Computed values

Calculations on thermal ALD of Ru on Ru(10-15) from Ru(C2H5)Cp(CO)2, then O2, then H2 (doses: 10 Pa for 2 s then 100 Pa for 10 s then 100 Pa for 10 s, with 5 s purges) with a mean-field microkinetic model on RPBE//rev-vdW-DF2 (worse than guessing on published processes) (remark: this model missed its lab check; every site acts as a step edge in the model; the precursor already loosens a ligand as it lands; the model has no sink for the precursor's carbon, so any that stays limits growth; self-limited growth) yield a net Ru growth per cycle (200 °C) of 1.5 atoms/nm². With a mean-field microkinetic model on r2SCAN+rVV10//rev-vdW-DF2 (worse than guessing on published processes), we obtain for thermal ALD of RuSi on Ru/Si-terminated CsCl-type RuSi(110) from Ru(acac)3, then SiH4 (doses: 10 Pa for 2 s then 100 Pa for 10 s, with 5 s purges, acac: acetylacetonate) (remark: this model missed its lab check; the model has no sink for the precursor's carbon, so any that stays limits growth; saturation is unsure, as dense layers rebuild the surface; no growth of RuSi, with solid SiO2 favoured; that may be false, as this functional puts deposition too far uphill) a net Ru growth per cycle (100 °C) of 0.00 atoms/nm², a net Si growth per cycle (100 °C) of 0.00 atoms/nm², a net Ru growth per cycle (200 °C) of 0.00 atoms/nm², a net Si growth per cycle (200 °C) of 0.00 atoms/nm², a net Ru growth per cycle (300 °C) of 0.00 atoms/nm² and a net Si growth per cycle (300 °C) of 0.00 atoms/nm².